Computed values

| Crystal | Symmetry | Case | experimental value | Method | Remark | EA [eV] |
|---|---|---|---|---|---|---|
| WMoSe2Te2 | - | neutral vacancy on the Te sublattice in a sheet, 36-atom host supercell | - | LDA | doubtful | 4.36 |
| Cu2CrS4 | - | sheet | - | HSE06 | - | 4.71 |
| (10-10) Mg3N2 surface | P63/mmc | 9.0 Å thick layer | - | TASK | - | 1.39 |
| Rb4SeTe | R-3m | (11-20) surface, 11.6 Å film | - | PBEsol | - | 1.86 |
| (110) CaSiN2 surface | I-42d | 9.2 Å thick layer | - | vdW-DF3-opt1 | - | 2.00 |
| SnO2 | Fd-3m | (001) surface, 11.2 Å film | SnO2 (P42/mnm): electron affinity 4.9 eV | LDA | - | 5.61 |
| (001) orthorhombic perovskite CaTiO3 surface | - | 10.7 Å thick layer | - | LDA | - | 3.88 |
| (100) CsKS surface | P4/nmm | 15.1 Å thick layer | - | MVS | - | 0.41 |